barium calcium zirconium oxide (BaCa<sub>3</sub>Zr<sub>4</sub>O<sub>12</sub>) [P-42m, No. 111] by DFT-r2SCAN => m<sub>e</sub>* 0.89 m_0
AsSZn [Pnma, No. 62], (010) face, 3.7 Å film by DFT-r2SCAN => electron affinity 3.96 eV
zinc blende aluminium arsenide [F-43m, No. 216], neutral Al vacancy, 32-atom cell by DFT-r2SCAN (remark: doubtful: the moment doesn't fit the electron count, so bands are partly filled on this k-mesh) => net μ<sub>spin</sub> per cell 1.805 μ_B, maximum site-projected spin moment 0.197 μ_B
GeSi<sub>3</sub>TiV [C2, No. 5] by PET-MAD-S 1.6 (machine-learned potential) => shear modulus (VRH average) 119.6 GPa, aggregate Young's modulus Y (VRH) 281.1 GPa
Ge<sub>6</sub>PbSi<sub>5</sub> [P3m1, No. 156], substitutional Ga impurity at the Si site (site 3 of 5), 5% Ga by DFT-PBE => DOS within ~0.4 eV of E<sub>F</sub> 0.093 states/eV per atom
hafnium zirconium sulfide (Hf<sub>2</sub>Zr<sub>3</sub>S<sub>10</sub>), substitutional Se impurity at the S site (site 2 of 5) in a sheet, 1 in 20 by revPBE => electron affinity 5.05 eV
zinc tungsten oxide, film with its surfaces parallel to the (001) planes, about 7 Å thick, with S for the outermost O by DFT-PBEsol => electron affinity 4.97 eV
tetragonal tin(II) oxide, freestanding sheet, 3 layers by DFT (LDA) => computed minimum direct energy gap 1.859 eV [measured: bulk SnO (P4/nmm): smallest direct gap = 2.27 eV]
BaNbSbO6 [P312] by MACE-MPA-0 (machine-learned potential) => shear modulus (VRH average) 35.63 GPa, aggregate Young's modulus Y (VRH) 92.90 GPa, highest zone-center phonon frequency of the computed cell 683.3 cm^-1, Hill-averaged Poisson ratio 0.303, longitudinal wave velocity of the polycrystalline aggregate 5.023 km s⁻¹, transverse wave speed c<sub>T</sub> in a polycrystalline solid 2.668 km s⁻¹
gallium indium nitride (Ga<sub>2</sub>InN<sub>3</sub>) [P3m1, No. 156], neutral N interstitial, 24-atom cell by DFT-PBEsol => maximum host-atom displacement Δr<sub>max</sub> 0.827 Å
InGaAl2N4 [I-4], Zn substituting for Al (site 2 of 2), 1 in 8 by MACE-MPA-0+D3(BJ) (machine-learned potential) => substitutional energy 3.49 eV
titanium [Fm-3m, No. 225], (111) face, 19.0 Å film by DFT-PBE => surface energy 1.83 J/m^2 [measured: Ti (P63/mmc): mean surface energy = 1.7 J/m²]
zirconium ruthenium tungsten silicide (Zr<sub>3</sub>RuW<sub>2</sub>Si<sub>3</sub>), film with its surfaces parallel to the (010) planes, about 12 Å thick ({10-10} on the underlying hexagonal axes), with C for the outermost Si by DFT-r2SCAN => work function Φ 3.53 eV
nickel molybdenum phosphide (NiMoP<sub>2</sub>) [P6<sub>3</sub>/mmc, No. 194], (11-20) face, 5.0 Å film by DFT-PBEsol => DOS within ~0.2 eV of E<sub>F</sub> 0.398 states/eV per atom
BiSbTe<sub>3</sub> [R3m, No. 160], freestanding sheet, 2 layers by HSE06@PBE (remark: doubtful) => electron affinity 4.23 eV
Si4SnGe3 [P-43m] by GFN1-xTB (tight binding) => transverse wave speed c<sub>T</sub> in a polycrystalline solid 2.961 km s⁻¹, Debye temperature from elastic wave velocities 341.8 K
Y-Ag-Au-In compound YAgAu<sub>3</sub>In [R3m, No. 160] by DFT (LDA) (remark: doubtful) => volume 19.2 Å3/atom
vacancy-ordered double perovskite rubidium hexachlorohafnate by DFT-HSE06 => computed E<sub>g</sub> 5.49 eV
Al<sub>3</sub>AsP<sub>2</sub> [Cm, No. 8] by SevenNet-0+D3(BJ) (machine-learned potential) => E<sub>form</sub> -0.54 eV per atom
germanium(IV) oxide, film with its surfaces parallel to the (001) planes, about 9 Å thick, with S for the outermost O by DFT-PBE => mean nearest-neighbor separation 1.817 Å, thickness between the outermost atoms 10.01 Å, distance from a substituted site to the nearest host atom in the film 2.038 Å
As4P3Br3, sheet by DFT (LDA) (remark: doubtful) => electron affinity 4.75 eV
hafnium tritelluride, neutral Hf vacancy in a sheet, 32-atom cell by DFT-r2SCAN (remark: doubtful) => work function Φ 5.06 eV
Al<sub>3</sub>As<sub>2</sub>Ga<sub>2</sub>P<sub>3</sub> [Cm, No. 8] by DFT-PBE => average bond length from P to its 4 closest atoms 2.396 Å
4H-SiC [P63mc] by SCAN (remark: doubtful: it includes the strain energy of another functional's geometry) => E<sub>form</sub> -0.34 eV per atom [measured: formation enthalpy = -66.6 kJ/mol (4H)]
Ba3TiO5 [I4/mcm], neutral Ba vacancy (10-fold site), 36-atom cell by LAK => net μ<sub>spin</sub> per cell 2 μ_B, maximum site-projected spin moment 0.401 μ_B
GeSi3 [P3m1], (11-20) surface, 3.9 Å film, hydrogen-capped by DFT-PBEsol => computed E<sub>g</sub> 2.80 eV
Pd-Ni-Zn compound PdNiZn<sub>2</sub> [Pmmm, No. 47], (110) face, 4.3 Å film by DFT-PBE => DOS within ~0.2 eV of E<sub>F</sub> 0.458 states/eV per atom
Co-Pd-Ni compound CoPd<sub>2</sub>Ni<sub>2</sub> [I4mm, No. 107], (110) face, 7.4 Å film by DFT-PBE (remark: doubtful: it includes the strain energy of another functional's geometry) => surface energy 1.97 J/m^2
Au-Cd-In-Sn compound Au<sub>2</sub>CdInSn [P-6m2, No. 187] by DFT-PBE => DOS within ~0.4 eV of E<sub>F</sub> 0.354 states/eV per atom
zircon-type LuPO4 [I41/amd] by DFT-PBEsol => computed minimum direct energy gap 5.931 eV [measured: band gap = 8.3 eV]
Bi<sub>2</sub>ITe [R-3m, No. 166], substitutional Br impurity at the Te site, 12.5% Br by optB88-vdW => computed ε(lowest unoccupied) − ε(highest occupied) 0.000 eV
Cd<sub>2</sub>S<sub>3</sub>Se<sub>2</sub>Zn<sub>3</sub> [R3m, No. 160], (11-20) face, 8.0 Å film by DFT-PBEsol => electron affinity 4.01 eV